First-principles data

HSE06 predicts that an Ir5Cr(010) slab [Cmmm, orthorhombic] (17.0 Å film) (remark: doubtful) has an electron work function of 5.4 eV.
r²SCAN+SOC gives Si substituting for Cu in infinite-layer SrCuO2 [P4/mmm] (12.5% Si) an electronic density of states near the Fermi level (within about 0.4 eV) of 0.245 states/eV per atom.